the aqueous cleavage of the Ge-Ge bond of GeH(OH)2-GeH3 (a cluster model of germanium) by OH⁻ (3 further explicit waters, etchant at 1 mol/L, associative path) was studied in ωB97M-V/SMD//B3LYP-D4 (remark: this method missed its lab check), where its electronic energy of the product complex relative to the separated reactants equals -61.6 kJ/mol.
Within ωB97M-V//r²SCAN+rVV10, H2O2 on the (0001) face of low-quartz SiO2 bearing 9.7 geminal silanol groups per nm² (intact molecule, surface coverage 0.70 nm^-2) (remark: the same calculation in r2SCAN+rVV10 missed its lab check) is found to have an adsorption energy (negative if bound) of -0.52 eV.
The reaction HfCp(NMe2)3 → C11H22HfN3* + H* (by C-H scission; HfCp(NMe2)3 = (cyclopentadienyl)tris(dimethylamido)hafnium) at a full inhibitor layer of butylamine (bound by BuNH2 → C4H10N* + ½ H2; 6.1 per nm²), less one molecule per cell, on bare W(110) (1.48 nm² cell, gas at 10 Pa) was studied in transition-state theory on rev-vdW-DF2//r²SCAN+rVV10 (remark: not checked against measurements; from a constrained structure, not a true saddle; the inhibitors move aside, over an unknown barrier; with estimated vibrations), where its Arrhenius activation energy of the reaction from the adsorbed state (250 °C) equals 5.67 eV, its log10 of the rate constant of the reaction from the adsorbed state in s⁻¹ (250 °C) equals -46.4 and its log10 of the reaction probability per collision (250 °C) equals -60.6.
N_O in amorphous In-Ga oxide (In:Ga = 2:1) (on a fourfold-coordinated O site with Ga (1.87, 1.89 Å) and In (2.41, 2.47 Å) neighbors in the defect-free host) was studied in HISS (remark: a learned potential made the glass; not checked against measurements, and a related check on crystals missed; one site in one model), where its reaction energy of filling the O vacancy (negative if favourable) (from ½N2, charge 0 when empty and -1 when filled, Fermi level at the conduction band minimum) equals -1.97 eV and its reaction energy of filling the O vacancy (negative if favourable) (from ½N2, charge +2 when empty and -1 when filled, Fermi level at the conduction band minimum) equals -2.11 eV.
Bis(2,4-dimethylpentadienyl)ruthenium adsorbed on native oxide of molybdenum, modeled as amorphous MoO3 with 4.1 OH per nm² (10 Pa gas pressure, 1.46 nm² cell) was studied in transition-state theory on r²SCAN+rVV10 (remark: not checked against measurements; a structure isn't fully relaxed; includes a surface proton's move; its electronic state is in doubt; one patch of a glass that a learned potential made; with estimated vibrations), where its log10 of the equilibrium fractional coverage by the intact molecule, ignoring reactions (250 °C) equals -2.8.
An N atom (bonded to 3 Si, and to Hf of the surface) of intact adsorbed trisilylamine on (-111)-oriented monoclinic HfO2 after surface hydroxylation (2.3 × 10¹⁴ terminal and 2.3 × 10¹⁴ bridging OH groups/cm²) (areal coverage of 0.76 per square nanometer) was studied in r²SCAN+rVV10, where its shortest bond length N-Si equals 1.76 Å, its longest bond length N-Si equals 1.90 Å, its bond length N-Hf (to the surface) equals 2.43 Å and its height above the adsorbate-free surface's top heavy atom equals 0.6 Å.
Within r²SCAN-D4//ωB97X-D3(BJ), dissociative ionization of gas-phase GaFBr2 by electron impact to give GaFBr⁺ + Br + 2e⁻ (remark: not checked against measurements) is found to have a thermochemical threshold energy at 0 K of 12.06 eV.
the dissociation of adsorbed MoCl into adsorbed Mo and Cl on Mo(321) was studied in harmonic transition-state theory on RPBE//rev-vdW-DF2, where its log10 of the forward rate constant in s⁻¹ (200 °C) equals 10.3, its log10 of the forward rate constant in s⁻¹ (300 °C) equals 10.8, its log10 of the forward rate constant in s⁻¹ (400 °C) equals 11.1 and its log10 of the backward rate constant in s⁻¹ (300 °C, per site at unit coverages) equals 9.4.
Within harmonic transition-state theory on optB88-vdW//rev-vdW-DF2, the decomposition of chemisorbed or physisorbed Al(CH3)3Cl to surface-bound Al(CH3)3 and Cl on Al/Rh-terminated RhAl(110) (remark: the same calculation in rev-vdW-DF2 missed its lab check on barriers; a pose with a barely broken bond is lower) is found to have a log10 of the forward rate constant in s⁻¹ (200 °C) of 11.1, a log10 of the forward rate constant in s⁻¹ (300 °C) of 11.3 and a log10 of the forward rate constant in s⁻¹ (400 °C) of 11.5.
A Co atom (in C5H5Co; bonded to 5 C, and to 3 Si of the surface) of the adsorbed product of the step Si-H* + CoCp2 → Si-Co(C5H5)* + CpH on dimerized Si(100) (2×1) with a monolayer of H, one on each dimer atom (areal coverage of 0.85 per square nanometer) was studied in HSE06 ΔSCF on r²SCAN+rVV10 geometries (remark: not checked against measurements; the product may have lower forms; about the mean of a spin-split line; less sure for a transition metal in a compound), where its core-level Co 2p3/2 binding-energy shift (relative to Co bonded to 7 C in gaseous CoCp(CO)2) equals -2.52 eV.
Ba-W co-doped m-ZrO2 (P21/c), 6.25 cat% Ba and 6.25 cat% W (zero external stress, random alloy modelled by one Zr28Ba2W2O64 SQS) was studied in r²SCAN+rVV10 (remark: not checked against measurements), where its mean optical permittivity equals 4.88.
wz-ZnS (fully relaxed cell) was studied in PBEsol (remark: not checked against measurements), where its static permittivity perpendicular to c (at fixed strain) equals 8.66, its static permittivity along c (at fixed strain) equals 9.20, its optical permittivity perpendicular to c equals 5.98 and its optical permittivity along c equals 6.11.
HF/hydroxylated anatase TiO2(001), terminal OH density 4.7 nm⁻² (intact molecule, surface coverage 0.78 nm^-2) was studied in rev-vdW-DF2//r²SCAN+rVV10 (remark: not checked against measurements; the real surface's reconstruction is left out; at best metastable, as a reacted form is lower in r2SCAN+rVV10), where its adsorption energy (negative if bound) equals -0.64 eV.
Within r²SCAN, heavily doped InGaZnO4 (R3m) in which 3.1×10²¹ thallium atoms per cm³ replace 25% of the indium atoms (Ga/Zn layer-ordered crystal, periodic neutral dopants, pristine r2SCAN cell, no SOC) (remark: not checked against measurements) is found to have a number of free carriers per dopant in the host's bands of 0.00.
The (10-12) surface of WAl5 (space group P6322) (outer planes as cut: AlW/Al2/AlW/Al2 at depths of 0.0/0.5/1.0/1.5 Å) was studied in r²SCAN+rVV10//rev-vdW-DF2 (remark: not checked against measurements), where its surface energy (at mid-range chemical potentials) equals 2.62 J/m2.
Within r²SCAN+rVV10, Ta(NtBu)(NEt2)3 adsorbed on β-Si3N4(0001) with 6.0 NH2 and 6.0 NH per nm² (intact molecule, surface coverage 0.67 nm^-2) is found to have a shortest nonbonded distance from adsorbate H to surface H of 2.09 Å and a largest change in Ta-N bond length on adsorption of 0.012 Å.